First-principles data

At the ωB97M-V/C-PCM//B3LYP-D4 level, the oxidation of the Si–Ge bond in the SiGe cluster model Si(OH)3-Ge(SiH3)3 by HO2⁻ in water (3 additional explicit waters, etchant concentration 1 mol L⁻¹, via a stepwise oxidation mechanism, not the lowest route located) (remark: this method missed its lab check; ωB97M-V's barriers for Ge and SiGe are far above those from measured etch rates) shows an activation free energy at 25 °C (largest rise from the reactants or any earlier minimum) of 61.6 kJ/mol.
According to r²SCAN-D4/SMD//B3LYP-D4, the aqueous-phase oxidation of GeH2(SiH3)-SiH3 (a model cluster for SiGe) with H2O2 at the Ge-Si bond (microsolvated by 6 additional waters, etchant at 1 mol L⁻¹, alternative to the lowest-energy path found, oxidation in a single step) (remark: this method missed its lab check; ωB97M-V's barriers for Ge and SiGe are far above those from measured etch rates) has an activation free energy at 25 °C (largest rise from the reactants or any earlier minimum) of 78.1 kJ/mol.
According to ωB97M-V/SMD//B3LYP-D4, the aqueous-phase oxidation of SiF3-SiH3 (a model cluster for silicon) by ClO⁻ at the Si-Si bond (3 additional explicit waters, etchant concentration 1 mol L⁻¹, via a stepwise oxidation mechanism, not the lowest route located) (remark: this method missed its lab check; rough, as a constrained structure stands in for a saddle; only the oxidant's O transfer was searched, and its Cl transfer may be much faster) has an activation free energy at 25 °C (largest rise from the reactants or any earlier minimum) of 61.1 kJ/mol.
At the ωB97M-V/C-PCM//B3LYP-D4 level, H3PO4 attack on a Sc(OH)2(H2O)-OSc(OH)2(H2O) cluster representing Sc2O3 with Sc–O bond rupture in aqueous medium (3 additional explicit water molecules, 1 M etchant, alternative to the lowest pathway found, incoming group binds to the metal first) (remark: this method missed its lab check; a structure keeps a stray imaginary mode; the metal has fewer neighbors than in many solids, so may react far more easily than its film; the metal may hold too few waters; ωB97M-V's barriers on metals are below measured ones; forms with a further bridge, which can be much lower, were left out) shows an activation free energy at 25 °C (largest rise from the reactants or any earlier minimum) of 42.3 kJ/mol.